Relaxed structures from a DFT study of interstitial O near the interface of GeO2 on Ge(001)

They can include metastable forms and reference structures, such as a clean host or a free molecule. Learned potentials proposed many of the starting structures, and made any amorphous part.

A periodic cell (Ge248H12O127), relaxed in HSE06:
387
Lattice="11.3532 11.3532 0 -11.3532 11.3532 0 0.4811 -0.3806 28.5721" pbc="T T T"
H -7.033 9.315 0.064
H 4.326 9.303 0.062
O -6.34 16.188 0.142
O 5.001 16.196 0.141
O -5.554 11.913 0.564
O 5.823 11.86 0.573
O -2.775 8.242 0.811
O -2.767 19.601 0.814
O -8.194 14.183 0.85
O 3.156 14.181 0.851
H -0.187 5.43 1.022
H -0.187 16.791 1.033
Ge 2.021 7.423 1.293
Ge -1.59 9.479 1.327
Ge -4.155 12.716 1.314
Ge 7.202 12.703 1.316
Ge 2.021 18.777 1.295
Ge -1.582 20.834 1.336
Ge -1.165 4.366 1.526
Ge -7.497 9.168 1.497
Ge 3.857 9.167 1.494
Ge -9.382 13.005 1.455
Ge 1.965 13.005 1.457
Ge -7.077 15.383 1.529
Ge 4.271 15.383 1.528
Ge -1.167 15.724 1.528
Ge -3.899 18.475 1.646
Ge -3.898 7.117 1.658
Ge 0.192 8.387 2.668
Ge -8.303 11.174 2.721
Ge -2.754 11.196 2.658
Ge 3.048 11.172 2.717
Ge 8.607 11.196 2.667
Ge 0.195 19.74 2.676
Ge 0.172 2.749 2.756
Ge 2.935 5.637 2.761
Ge -5.448 14.13 2.84
Ge 0.168 14.104 2.759
Ge 5.905 14.125 2.831
Ge 2.933 16.99 2.763
Ge -5.618 8.359 2.861
Ge 5.736 8.36 2.858
Ge -2.611 5.589 3.021
Ge -2.62 16.947 3.02
Ge -1.284 12.612 4.092
Ge 10.076 12.614 4.095
Ge 1.543 4.192 4.195
Ge -9.832 9.875 4.158
Ge -4.169 9.864 4.174
Ge 1.518 9.872 4.152
Ge 7.185 9.862 4.175
Ge -6.864 12.599 4.17
Ge 4.489 12.596 4.165
Ge 1.541 15.545 4.197
Ge -4.091 4.156 4.305
Ge 4.399 6.909 4.276
Ge -1.139 7.033 4.27
Ge -4.095 15.514 4.314
Ge 4.399 18.262 4.279
Ge -1.143 18.386 4.272
Ge -8.336 14.076 5.537
Ge 3.019 14.073 5.533
Ge -2.639 2.686 5.605
Ge -8.389 8.421 5.589
Ge 2.961 8.418 5.585
Ge -2.679 8.45 5.568
Ge 0.109 11.249 5.594
Ge -2.642 14.039 5.606
Ge -2.68 19.806 5.572
Ge 0.113 22.606 5.601
Ge 0.2 5.577 5.694
Ge -5.499 11.249 5.674
Ge 5.854 11.248 5.671
Ge -5.539 16.895 5.71
Ge 0.199 16.931 5.695
Ge 5.823 16.893 5.702
Ge -1.247 4.13 7.038
Ge -4.079 7.019 7.011
Ge -6.95 9.817 7.03
Ge -1.289 9.837 7.04
Ge 4.401 9.812 7.023
Ge -9.783 12.684 6.973
Ge 1.57 12.677 6.964
Ge -1.247 15.481 7.038
Ge -4.082 18.371 7.012
Ge -1.289 21.195 7.043
Ge 1.609 6.998 7.077
Ge -4.063 12.658 7.063
Ge 7.293 12.657 7.058
Ge 4.41 15.446 7.05
Ge -6.958 15.452 7.064
Ge 1.611 18.353 7.076
Ge -2.682 5.576 8.416
Ge 5.843 8.408 8.449
Ge -8.375 11.263 8.408
Ge 2.976 11.255 8.4
Ge 0.187 14.072 8.445
Ge -2.682 16.929 8.415
Ge 0.143 19.762 8.448
Ge 0.182 2.723 8.454
Ge 3.009 5.556 8.489
Ge -5.502 8.413 8.451
Ge 0.141 8.404 8.451
Ge -2.671 11.241 8.497
Ge 8.68 11.247 8.5
Ge -5.507 14.063 8.466
Ge 5.851 14.057 8.465
Ge 3.033 16.909 8.465
Ge -4.09 4.171 9.84
Ge -9.769 9.833 9.831
Ge 1.586 9.827 9.831
Ge 4.4 12.639 9.846
Ge -4.092 15.525 9.839
Ge -1.228 1.311 9.892
Ge 1.579 4.136 9.902
Ge -6.896 6.977 9.877
Ge -1.281 6.975 9.864
Ge 4.448 6.979 9.883
Ge -4.109 9.831 9.906
Ge 7.242 9.823 9.896
Ge -6.96 12.657 9.856
Ge -1.222 12.654 9.882
Ge 1.616 15.479 9.865
Ge -1.274 18.326 9.859
Ge -8.328 8.435 11.249
Ge -2.648 14.127 11.236
Ge 0.195 16.917 11.235
Ge 0.192 -0.138 11.288
Ge 3.015 2.719 11.325
Ge -2.658 2.779 11.254
Ge -5.499 5.544 11.301
Ge 5.846 5.543 11.301
Ge 0.135 5.562 11.289
Ge -2.686 8.39 11.31
Ge 3.015 8.43 11.263
Ge 8.664 8.388 11.301
Ge 0.202 11.214 11.286
Ge 5.776 11.225 11.292
Ge -5.569 11.252 11.295
Ge 3.032 14.06 11.306
Ge 1.58 7.007 12.637
Ge 7.197 12.736 12.581
Ge -4.155 12.767 12.599
Ge 1.607 18.355 12.624
Ge 1.622 1.246 12.724
Ge -1.256 4.152 12.747
Ge -4.117 6.968 12.73
Ge 7.245 6.954 12.719
Ge -1.218 9.8 12.696
Ge 10.133 9.788 12.694
Ge 1.65 12.588 12.715
Ge -1.169 15.483 12.657
Ge 4.436 15.492 12.738
Ge 4.419 4.161 12.755
Ge -6.97 9.832 12.757
Ge 4.387 9.809 12.779
Ge -2.726 11.32 13.892
Ge 8.614 11.299 13.89
Ge -2.575 16.923 14.027
Ge 0.207 2.671 14.092
Ge 2.938 5.605 14.101
Ge -5.577 8.369 14.148
Ge 0.241 8.381 14.145
Ge 0.245 14.022 14.073
Ge 2.981 16.956 14.08
Ge 0.243 19.71 14.124
Ge -2.681 5.594 14.162
Ge 5.784 8.334 14.168
Ge -5.525 14.083 14.182
Ge 5.854 14.06 14.159
Ge -8.368 11.216 14.268
Ge 3.006 11.225 14.288
Ge 7.294 9.85 15.324
Ge -4.051 9.868 15.311
Ge -1.245 12.563 15.363
Ge 10.042 12.591 15.373
Ge -3.88 15.445 15.433
Ge 1.603 4.117 15.501
Ge 1.638 15.475 15.476
Ge -1.179 18.281 15.524
Ge -4.099 4.167 15.569
Ge -1.184 6.963 15.557
Ge 4.181 7.077 15.631
Ge 4.265 18.386 15.621
Ge 1.562 9.781 15.744
Ge -6.86 12.59 15.653
Ge 4.522 12.609 15.672
Ge 1.54 21.117 15.714
Ge 9.148 8.898 16.548
Ge -2.197 8.944 16.562
O -4.345 16.711 16.603
Ge -0.454 10.748 16.724
Ge 10.867 10.75 16.715
Ge -2.422 2.875 16.792
Ge -2.327 14.18 16.785
Ge 3.312 3.008 16.904
Ge -0.023 5.264 16.898
Ge -5.339 11.126 16.907
Ge 6.026 11.118 16.932
Ge 3.331 14.394 16.92
Ge 0.005 16.602 16.875
Ge 5.637 16.822 16.882
Ge 5.385 5.661 17.154
O -1.268 4.088 17.305
Ge 2.939 8.443 17.331
O -1.153 15.358 17.331
Ge 2.923 19.748 17.287
O -6.706 15.431 17.373
O 4.504 15.599 17.499
H -4.458 11.986 17.812
H 6.94 11.975 17.808
O 8.369 8.684 18.137
H 0.57 5.63 18.239
O -4.984 6.434 18.184
O -2.941 8.812 18.173
H 0.602 17.015 18.199
O -0.54 11.499 18.345
O 10.835 11.511 18.33
O 8.447 13.519 18.343
O -2.992 13.603 18.323
O 2.537 2.547 18.422
Ge -6.677 9.729 18.393
O 2.523 13.854 18.397
Ge 4.692 9.771 18.482
O 2.072 7.428 18.575
O 2.056 18.771 18.564
O 5.585 6.537 18.656
O -7.408 11.087 19.264
O 3.92 11.149 19.278
O -0.691 7.486 19.354
O -0.724 18.813 19.385
O -5.852 8.745 19.619
O 6.803 15.311 19.596
Ge -4.999 7.232 19.74
Ge -2.161 8.403 19.671
O 1.095 9.709 19.676
O -4.53 15.488 19.68
Ge -2.205 19.73 19.658
O 1.065 21.043 19.652
Ge 0.942 7.979 19.803
O 5.515 8.957 19.84
Ge 8.281 14.386 19.838
Ge -3.101 14.474 19.822
Ge 0.921 19.316 19.793
Ge -0.265 10.784 19.902
Ge 11.07 10.775 19.882
Ge 2.69 3.045 20.083
Ge 6.199 7.367 20.063
Ge 2.636 14.351 20.062
O -1.641 3.96 20.164
O 3.931 4.264 20.244
O -1.648 15.357 20.15
O 3.9 15.526 20.256
O -3.405 7.483 20.446
O 9.665 9.866 20.425
O 1.205 3.817 20.541
O 7.9 7.505 20.49
O -1.634 9.853 20.497
O 1.17 15.165 20.494
Ge 5.54 15.788 20.723
Ge -5.807 15.858 20.828
O -5.711 6.159 20.934
Ge -7.346 11.609 20.912
Ge 3.974 11.629 20.942
O 0.219 0.66 20.963
O 0.207 12.042 20.97
O -8.371 13.001 21.074
O 2.893 12.977 21.095
O -3.32 13.34 21.127
O 8.047 13.292 21.172
Ge -0.346 3.881 21.323
O 5.711 6.191 21.307
O -5.705 12.031 21.329
Ge -0.36 15.246 21.311
O 5.603 12.095 21.354
O 1.223 7.554 21.47
O 1.223 18.912 21.462
O -7.839 10.278 21.911
O 3.509 10.288 21.939
O -0.461 5.389 22.144
Ge -4.762 13.269 22.101
Ge 6.584 13.302 22.125
O -0.454 16.747 22.143
O -5.513 14.842 22.211
O 5.898 14.909 22.186
Ge -0.048 1.056 22.639
O -0.629 2.691 22.552
O -5.682 8.426 22.587
O 5.669 8.437 22.565
Ge -0.066 12.43 22.645
O -0.639 14.067 22.552
Ge 0.407 6.728 22.789
Ge 0.412 18.087 22.784
Ge -6.928 9.524 23.185
Ge 4.431 9.527 23.202
O -1.223 11.311 23.252
O 10.161 11.28 23.252
O -0.933 7.55 23.601
O -0.932 18.904 23.597
O 1.358 1.004 23.667
O 3.408 2.925 23.663
O -3.669 6.427 23.702
Ge 6.086 7.123 23.686
O 1.331 12.361 23.686
O -4.33 12.873 23.724
O 3.428 14.242 23.668
O -3.664 17.745 23.662
Ge -5.253 7.186 23.768
O 6.98 12.919 23.759
O 1.685 6.298 23.898
O 1.696 17.654 23.886
O 4.627 6.134 23.951
O 4.653 17.519 23.964
H 3.926 3.617 24.084
O 3.24 8.641 24.111
O -8.118 8.652 24.114
O -6.294 10.836 24.145
H 3.926 14.959 24.072
O 5.062 10.829 24.173
Ge 2.109 2.268 24.607
Ge -2.137 6.724 24.597
Ge 3.174 6.957 24.557
O -3.403 10.373 24.61
O 7.945 10.401 24.59
Ge -4.762 11.464 24.641
Ge 2.112 13.617 24.611
Ge -2.144 18.06 24.571
Ge 3.177 18.32 24.553
Ge 6.585 11.488 24.657
O 0.948 3.532 24.887
Ge -1.8 11.068 24.887
Ge 9.554 11.073 24.882
O 0.977 14.904 24.891
O -1.331 5.26 25.117
O 6.017 8.175 25.106
O -1.326 16.605 25.099
O -5.328 8.231 25.177
O -0.888 9.78 25.603
O 10.428 9.78 25.635
H -1.816 12.339 25.711
H 9.549 12.359 25.684
Ge -0.138 4.317 25.98
O -2.641 7.624 26.019
O -8.561 12.911 26.045
O 2.785 12.9 26.05
Ge -0.132 15.675 25.973
O -2.662 18.955 25.989
O 3.07 6.72 26.284
O -4.916 12.025 26.287
O 6.439 12.03 26.309
O 3.069 18.074 26.28
Ge -4.273 8.01 26.529
Ge 7.05 7.981 26.475
O 1.685 10.226 26.479
O -9.686 10.254 26.457
O -0.993 3.023 26.798
O -0.984 14.378 26.793
Ge 0.18 9.464 26.913
Ge 0.178 20.829 26.918
O 0.474 7.755 26.956
O 0.482 19.123 26.955
Ge -8.696 11.53 27.08
Ge 2.653 11.525 27.09
O 0.842 5.119 27.193
O 0.832 16.485 27.195
O -4.963 6.609 27.291
O 6.371 6.591 27.268
Ge 1.732 6.626 27.433
O 6.855 9.425 27.434
O -7.156 10.787 27.438
Ge 1.733 17.986 27.431
O -4.468 9.452 27.49
O 4.195 10.794 27.46
Ge -5.419 10.939 27.543
Ge 5.933 10.922 27.544
O -3.255 4.34 27.68
O -3.245 15.701 27.671
Ge -2.007 3.226 28.219
Ge -1.999 14.586 28.214
Ge -4.414 5.415 28.446
O -0.522 9.925 28.447
Ge -4.412 16.771 28.431
O -9.553 12.003 28.522
O 1.789 12.005 28.526
O 8.61 13.011 28.549
O -0.501 21.285 28.465
O -2.738 13.02 28.55

A periodic cell (Ge248H12O127, charge -1, net moment 1 μB), relaxed in HSE06:
387
Lattice="11.3532 11.3532 0 -11.3532 11.3532 0 0.4811 -0.3806 28.5721" pbc="T T T"
H 4.346 9.309 0.047
H -7.048 9.331 0.069
O 4.994 16.205 0.142
O -6.346 16.201 0.151
O 5.946 11.649 0.499
O -5.553 11.918 0.545
O -2.773 8.227 0.803
O 3.148 14.182 0.849
O -2.755 19.632 0.797
O -8.195 14.176 0.868
H -0.198 5.418 1.015
H -0.184 16.795 1.026
Ge 2.041 7.426 1.234
Ge -1.572 9.454 1.311
Ge 7.207 12.642 1.258
Ge -4.151 12.716 1.294
Ge 2.016 18.765 1.296
Ge 1.944 13.013 1.446
Ge -1.566 20.844 1.355
Ge -1.174 4.355 1.523
Ge -7.506 9.162 1.501
Ge 3.859 9.181 1.476
Ge -9.375 12.995 1.479
Ge -7.075 15.384 1.531
Ge 4.267 15.381 1.527
Ge -1.177 15.733 1.507
Ge -3.92 18.499 1.564
Ge -3.899 7.105 1.654
Ge 0.199 8.355 2.649
Ge -2.753 11.183 2.635
Ge 2.927 5.643 2.742
Ge -8.307 11.161 2.743
Ge 3.023 11.17 2.703
Ge 8.61 11.196 2.677
Ge 0.193 19.726 2.685
Ge 0.165 2.743 2.76
Ge 5.733 8.361 2.835
Ge -5.45 14.119 2.833
Ge 0.147 14.11 2.751
Ge 5.896 14.078 2.786
Ge 2.926 16.983 2.77
Ge -5.625 8.348 2.858
Ge -2.624 5.571 3.023
Ge -2.658 16.961 2.97
Ge 1.505 9.858 4.142
Ge -1.299 12.609 4.082
Ge 10.068 12.613 4.107
Ge 1.535 4.196 4.189
Ge -9.844 9.862 4.171
Ge -4.174 9.856 4.165
Ge 7.173 9.858 4.168
Ge -6.868 12.595 4.175
Ge 4.466 12.587 4.154
Ge 1.521 15.542 4.199
Ge 4.392 6.914 4.26
Ge -1.148 7.017 4.267
Ge -4.105 15.52 4.296
Ge 7.237 15.474 4.287
Ge 4.389 18.255 4.285
Ge -1.177 18.376 4.256
Ge -8.351 14.071 5.536
Ge 2.996 14.064 5.534
Ge -2.697 8.434 5.568
Ge 2.951 8.412 5.581
Ge 0.094 11.242 5.587
Ge -2.661 14.039 5.597
Ge 8.693 14.027 5.612
Ge -2.702 19.799 5.572
Ge 2.947 19.761 5.6
Ge 0.096 22.595 5.611
Ge 0.185 5.564 5.699
Ge -5.509 11.238 5.674
Ge 5.831 11.238 5.665
Ge -5.556 16.892 5.699
Ge 0.164 16.925 5.689
Ge 5.801 16.866 5.702
Ge -1.268 4.12 7.046
Ge -4.103 6.996 7.019
Ge -6.97 9.809 7.033
Ge -1.311 9.834 7.033
Ge 4.381 9.807 7.029
Ge 10.037 9.833 7.05
Ge -9.801 12.677 6.978
Ge 1.548 12.672 6.976
Ge -1.276 15.479 7.043
Ge -4.106 18.367 7.015
Ge 1.593 6.994 7.076
Ge 7.263 12.645 7.064
Ge -4.085 12.66 7.06
Ge 4.37 15.438 7.065
Ge -6.976 15.452 7.059
Ge 1.574 18.345 7.08
Ge -2.702 5.556 8.437
Ge 0.117 8.401 8.443
Ge 2.958 11.248 8.414
Ge -8.401 11.251 8.416
Ge -2.714 16.924 8.429
Ge 0.159 2.709 8.465
Ge 2.987 5.546 8.491
Ge -5.539 8.398 8.459
Ge 5.817 8.399 8.459
Ge -2.696 11.239 8.492
Ge 8.648 11.232 8.513
Ge 5.819 14.048 8.472
Ge -5.534 14.061 8.468
Ge 0.152 14.072 8.457
Ge 2.976 16.897 8.487
Ge 0.108 19.751 8.461
Ge 1.552 9.822 9.834
Ge 1.548 21.176 9.843
Ge -1.26 1.298 9.903
Ge 1.56 4.124 9.911
Ge -1.293 6.97 9.867
Ge 4.418 6.969 9.893
Ge -4.135 9.824 9.9
Ge 7.211 9.81 9.92
Ge 4.374 12.638 9.87
Ge -6.987 12.651 9.858
Ge -1.265 12.659 9.89
Ge -4.132 15.525 9.855
Ge 1.543 15.489 9.911
Ge 7.23 15.5 9.86
Ge -1.315 18.323 9.883
Ge 4.404 18.324 9.891
Ge -2.695 2.746 11.284
Ge 2.991 2.702 11.34
Ge 5.802 5.535 11.329
Ge 0.126 5.558 11.297
Ge -2.711 8.383 11.301
Ge 2.971 8.413 11.265
Ge 8.62 8.368 11.339
Ge -5.599 11.244 11.293
Ge 0.164 11.218 11.281
Ge 5.755 11.22 11.32
Ge 11.507 11.202 11.306
Ge -2.702 14.12 11.257
Ge 2.985 14.064 11.316
Ge 0.1 16.916 11.315
Ge 5.818 16.895 11.302
Ge 2.955 19.764 11.28
Ge -4.204 12.76 12.622
Ge 1.589 1.229 12.736
Ge -1.288 4.154 12.735
Ge -4.137 6.961 12.725
Ge 1.578 6.977 12.675
Ge -7 9.815 12.738
Ge -1.246 9.793 12.683
Ge 10.091 9.78 12.726
Ge 1.585 12.606 12.721
Ge 7.193 12.687 12.655
Ge -1.303 15.487 12.747
Ge 4.389 15.506 12.737
Ge 1.512 18.37 12.705
Ge 4.392 4.134 12.788
Ge 7.183 6.949 12.767
Ge 4.323 9.812 12.767
Ge -2.749 11.312 13.88
Ge 8.62 11.247 14.009
Ge 0.17 2.681 14.076
Ge -5.593 8.37 14.13
Ge 0.206 8.373 14.128
Ge 0.184 14.04 14.096
Ge 5.812 14.075 14.144
Ge 2.939 16.967 14.102
Ge -2.701 5.593 14.167
Ge 2.945 5.581 14.169
Ge 5.699 8.35 14.172
Ge -5.549 14.078 14.239
Ge -2.746 16.887 14.182
Ge 0.131 19.74 14.231
Ge -8.4 11.175 14.258
Ge 2.944 11.23 14.267
Ge -4.074 9.868 15.3
Ge 7.197 9.83 15.389
Ge -1.326 12.599 15.368
Ge 10.046 12.624 15.425
Ge 1.548 4.088 15.52
Ge 1.579 15.5 15.498
Ge -1.208 6.973 15.566
Ge -6.923 12.558 15.647
Ge 4.447 12.644 15.622
Ge 7.21 15.525 15.56
Ge -1.309 18.275 15.596
Ge 4.254 18.408 15.612
Ge 4.267 6.997 15.716
Ge 1.522 9.767 15.713
Ge -4.151 15.534 15.699
Ge 1.512 21.128 15.772
Ge -2.219 8.964 16.561
Ge -0.48 10.776 16.714
Ge -2.476 2.894 16.793
Ge 8.39 8.271 16.816
Ge -2.437 14.196 16.823
Ge 3.213 2.93 16.93
Ge -0.066 5.264 16.911
Ge 10.943 10.895 16.87
Ge -5.351 11.143 16.886
Ge 5.915 11.179 16.903
Ge 3.29 14.411 16.903
Ge -0.064 16.616 16.895
Ge 5.615 16.844 16.873
Ge 5.573 5.442 17.114
O 4.525 4.021 17.32
O -1.394 4.172 17.303
Ge 2.911 8.406 17.286
O -1.231 15.368 17.311
Ge 2.961 19.769 17.296
O 4.488 15.602 17.454
O 7.223 7.3 17.731
H -4.459 12.036 17.75
H 6.836 12.024 17.783
O 9.143 9.27 18.096
O -5.02 6.446 18.19
O -2.966 8.849 18.172
H 0.526 17.022 18.226
H 0.528 5.596 18.26
O -0.476 11.499 18.343
O 8.436 13.5 18.339
Ge -6.652 9.768 18.41
Ge 4.63 9.766 18.405
O -2.841 13.458 18.381
O 2.552 13.832 18.398
O -0.256 0.327 18.458
O 2.497 2.535 18.494
O 2.033 7.401 18.523
O 2.173 18.731 18.573
O 5.53 5.952 18.857
O -0.711 7.509 19.306
O -7.33 11.148 19.285
O 3.911 11.076 19.34
Ge 6.533 7.325 19.502
O 5.559 8.778 19.527
O -0.561 18.832 19.497
O -5.844 8.766 19.632
O -4.366 15.386 19.553
O 6.934 15.382 19.628
O 1.272 21.046 19.604
Ge -4.995 7.252 19.744
Ge -2.163 8.437 19.659
O 1.122 9.685 19.678
Ge -1.928 19.926 19.685
Ge 0.931 7.958 19.771
Ge 8.354 14.364 19.847
Ge 1.091 19.324 19.828
Ge -0.218 10.783 19.901
Ge -2.969 14.386 19.854
Ge 11.361 10.847 19.963
Ge 2.779 3.101 20.125
O -1.496 3.824 20.135
Ge 2.719 14.355 20.053
O -1.515 15.292 20.125
O 3.983 4.34 20.229
O 4.015 15.501 20.179
O 8.066 7.728 20.315
O -3.395 7.506 20.439
O -1.61 9.877 20.485
O 1.292 15.219 20.51
O 9.984 9.958 20.594
Ge -5.683 16.016 20.573
O 1.314 3.86 20.674
Ge 5.622 15.805 20.721
Ge -7.243 11.663 20.939
O -5.684 6.177 20.95
Ge 3.998 11.614 20.982
O 0.28 12.04 20.959
O 0.57 0.652 21.093
O 2.954 12.997 21.102
O -8.211 13.084 21.132
O 6.082 6.295 21.188
O -3.22 13.347 21.223
O 8.084 13.288 21.188
O 5.642 12.092 21.333
Ge -0.25 15.259 21.307
Ge -0.272 3.837 21.371
O 1.198 7.501 21.426
O -5.604 12.063 21.37
O 1.388 18.944 21.504
O -7.769 10.321 21.915
O -5.44 14.981 22.012
O 3.499 10.361 22.052
Ge 6.607 13.3 22.119
Ge -4.742 13.403 22.091
O -0.363 16.778 22.102
O -0.505 5.354 22.159
O 5.94 14.915 22.181
O 5.633 8.514 22.35
O -0.548 2.637 22.597
O -5.652 8.452 22.594
Ge 0.034 12.439 22.638
O -0.518 14.083 22.553
Ge 0.151 1.05 22.734
Ge 0.403 6.693 22.766
Ge 0.481 18.12 22.77
Ge 6.096 6.979 23.134
Ge 4.475 9.487 23.215
Ge -6.883 9.565 23.203
O -1.111 11.308 23.247
O 10.389 11.229 23.314
O -3.589 17.698 23.372
O -0.891 18.926 23.535
O 4.569 6.058 23.557
O -0.921 7.543 23.587
O -3.652 6.429 23.698
O 1.425 12.391 23.687
O 3.469 14.324 23.661
O 1.538 1.06 23.778
O 3.595 2.971 23.795
Ge -5.227 7.204 23.765
O 6.958 12.934 23.764
O -4.414 13.048 23.759
H 3.889 3.878 23.927
O 1.69 6.268 23.852
O 1.722 17.687 23.925
O 4.678 17.543 23.977
O 3.251 8.595 24.079
O -8.073 8.688 24.132
H 3.972 15.033 24.072
O -6.264 10.873 24.174
O 5.118 10.74 24.254
Ge 3.252 6.886 24.406
Ge -2.17 18.031 24.389
O 8.012 10.424 24.473
O -3.385 10.503 24.529
Ge -2.117 6.72 24.589
Ge 6.633 11.471 24.637
Ge -4.752 11.585 24.621
Ge 2.163 13.677 24.604
Ge 3.208 18.354 24.569
Ge 2.249 2.365 24.691
O 5.958 7.899 24.747
O 1.027 3.585 24.908
Ge -1.765 11.123 24.859
Ge 9.606 11.07 24.87
O 1.004 14.937 24.884
O -1.321 16.604 24.991
O -1.313 5.255 25.115
O -5.286 8.25 25.174
O -0.959 9.799 25.644
H 9.56 12.376 25.638
O 10.351 9.772 25.746
H -1.744 12.407 25.662
O -2.759 18.884 25.804
Ge -0.146 15.713 25.918
Ge -0.101 4.341 25.982
O -2.619 7.607 26.022
O 3.162 6.579 26.144
O 2.844 12.992 26.058
Ge 6.906 7.838 26.171
O -8.493 13.008 26.163
O 6.506 11.996 26.299
O -4.882 12.059 26.299
O 3.096 18.099 26.298
O -9.724 10.362 26.406
O 1.648 10.37 26.385
Ge -4.246 8.012 26.532
O -0.956 3.042 26.799
O 0.633 7.807 26.792
O -0.988 14.414 26.755
Ge 0.222 9.489 26.856
O 0.531 19.185 26.988
Ge 0.196 20.882 26.951
O 6.294 6.5 27.11
O 6.652 9.284 27.134
Ge -8.668 11.557 27.088
Ge 2.655 11.601 27.067
O 0.845 5.174 27.2
O 0.793 16.534 27.158
O -4.95 6.614 27.292
Ge 1.836 6.635 27.313
O -7.139 10.761 27.395
Ge 1.74 17.999 27.425
O -4.441 9.46 27.485
Ge 5.924 10.84 27.456
Ge -5.403 10.942 27.517
O 4.177 10.861 27.489
O -3.261 15.69 27.649
O -3.261 4.324 27.672
Ge -2.001 3.218 28.204
Ge -1.997 14.598 28.182
Ge -4.442 16.791 28.339
Ge -4.411 5.409 28.439
O -0.431 9.854 28.442
O 1.767 12.045 28.503
O -2.715 13.023 28.546
O 8.62 12.997 28.52
O -0.437 21.322 28.523
O -9.519 11.952 28.556
